a-InGaZnO (In:Ga:Zn = 1:4:1), Ga atom (bonded to 4 O at 1.81 to 1.89 Å), defect-free, quenched sample 1
functional: r2SCAN with semicore states
remark: such values missed their lab check; a learned potential made the glass; the sign means little, as η is near 1
C_Q (e²qQ/h) of ⁷¹Ga: -16.8 MHz

ferroelectric o-phase (Pca21) ZrO2 (001) layer between two grounded Ta (110) contacts, 8 cation planes thick, bcc Ta strained to fit the film, abrupt single-domain model, polarization counted from cubic fluorite, planes counted from the interface that the polarization points away from
functional: r2SCAN+rVV10
remark: not checked against measurements
N(EF) in cation plane 7: 0.011 per eV per cation
N(EF) in cation plane 8: 0.20 per eV per cation

a-InGaZnO (In:Ga:Zn = 3:1:1), O atom (bonded to 2 In and 1 Zn at 1.92 to 2.14 Å), defect-free, quenched sample 1
functional: LAK on r2SCAN geometries
remark: such values missed their lab check; a learned potential made the glass; the sign means little, as η is near 1
oxygen-17 quadrupolar coupling C_Q: -4.30 MHz

gas-phase dissociative ionization e⁻ + TiCp(OMe)3 → TiCp(OMe)2⁺ + OCH3 + 2 e⁻
functional: B2GP-PLYP-D3(BJ)//ωB97X-D3(BJ)
remark: not checked against measurements
0 K thermochemical limit for the reaction: 9.88 eV

Ca-substituted polar orthorhombic Hf0.5Zr0.5O2 with Ca on 3.12% of cation sites and 1.56% of the O sites vacant to compensate it, (111) film at +1% biaxial strain, one quasi-random Zr16Hf15CaO63 cell, single domain, axis 1 the long one and 3 along the polarization as counted from fluorite
functional: r2SCAN
remark: not checked against measurements
d33,eff of a clamped film along the film normal: -1.60 pm/V

first transition state in the aqueous oxidation of the Si-Si bond of SiH2(OH)-SiH2CH3 (a cluster model of carbon-doped silicon) by peracetic acid, 3 further explicit waters, etchant at 1 mol/L, multistep oxidation; at this point: Si-O forms and 2 H transfers
functional: B3LYP-D4/C-PCM
Si-Si bond distance (bond to the leaving group): 2.351 Å
imaginary frequency (absolute value): 526 cm^-1
forming Si–O bond distance: 2.003 Å
attack angle relative to the bond to the leaving group: 94 °

SiF2I* → SiF2* + I* on the Si-terminated Mo3Si(110) surface
functional: harmonic transition-state theory on optB88-vdW//rev-vdW-DF2
remark: the same calculation in rev-vdW-DF2 missed its lab check on barriers
log10 kf(200 °C) in s⁻¹: 10.2
log10 kf(300 °C) in s⁻¹: 10.6
log10 kf(400 °C) in s⁻¹: 11.0
log10 of the reverse reaction rate per site in s⁻¹ at unit coverages and 300 °C: 12.2

zinc-blende GeSi in F-43m, No. 216, substitutional cadmium on the silicon site (CdSi), an ordered alloy, net spin 2 μB at charge 0 and 1 μB at charge -1
functional: r2SCAN + one-dimensional multiphonon theory with HSE06 coupling
remark: the spin is unsure; less sure for a partly filled level; the carrier changes its orbital on the way; from an extrapolated curve; other routes probably dominate; such values missed their lab check badly, and real capture can be far faster
σp(T = 300 K) for direct multiphonon capture of a hole at a defect of charge -1: 6.2e-16 cm²

Ca7Ni4Sn13 in P4/m, No. 83, r2SCAN structure
functional: r2SCAN with spin–orbit coupling + Boltzmann transport with a constant mean free path
remark: not checked against measurements
transverse orbital magnetoresistance ratio averaged over three axes for field times mean free path of 100 T nm: 3.4 %
transverse orbital magnetoresistance ratio averaged over three axes for field times mean free path of 1000 T nm: 81 %
orbital LMR at B × MFP = 100 T nm (mean of three axes): 1.4 %
orbital LMR at B × MFP = 1000 T nm (mean of three axes): 19 %

a-SiO2 (4.1 OH/nm²), band of the skeletal bend at CH bonded to two C and Hf (mixed with the skeletal bend at Hf bonded to five C, two N and O; bend of CH bonded to two C and Hf; the higher in wavenumber of 2 such; 2 modes per cell) at the reacting site before the step O-H* + O-Hf(C5H5)(NMe2)2* → (O)2Hf(C5H5)(NMe2)* + HNMe2 (earlier: HfCp(NMe2)3 binds at O-H and loses NMe2 as HNMe2), 1.5 nm² cell
functional: r2SCAN+rVV10
remark: such values missed their lab check in r2SCAN+rVV10; one small patch, and a learned potential made the glass
harmonic band position averaged over modes with intensities as weights: 862 cm^-1

a-InGaZnO (In:Ga:Zn = 4:2:3), O atom (bonded to 1 In and 2 Zn; 3.04 Å from the defect) at an O vacancy holding two H (charge 0; as two H on metals; the missing O was bonded to 3 In and 1 Zn; nearest metals Zn at 2.1 Å, In at 2.2 Å, In at 2.3 Å, In at 2.5 Å and Zn at 3.1 Å)
functional: r2SCAN
remark: such values missed their lab check; a learned potential made the glass
oxygen-17 quadrupolar coupling C_Q: 4.41 MHz
asymmetry parameter η of the electric field gradient tensor: 0.70

β-Si3N4(0001) with 6.0 × 10¹⁴ cm⁻² OH and 6.0 × 10¹⁴ cm⁻² NH, bis(ethylcyclopentadienyl)ruthenium adsorbed on a full inhibitor layer of (dimethylamino)trimethylsilane (bound by SiMe3(NMe2) + H* → SiC3H9* + C2H7N; 2.0 per nm²), less one molecule per cell,, 1.50 nm² cell
functional: HSE06-D3(BJ)//r2SCAN+rVV10
remark: not checked against measurements; the slab has a lower form
molecular adsorption energy (negative if bound): -1.17 eV